[r²SCAN+rVV10] cubic ScPt3(100) deposited on monoclinic HfO2(111) (remark: this method failed a lab check: work of separation): work of interfacial separation = 1.83 J/m²
[r²SCAN+rVV10 with HSE06 band edges] cubic LiCl(100)/tetragonal CuGaS2(110) junction: valence band discontinuity ΔE_v (positive if higher in LiCl) = -2.69 eV, conduction band discontinuity ΔE_c (positive if higher in LiCl) = 3.02 eV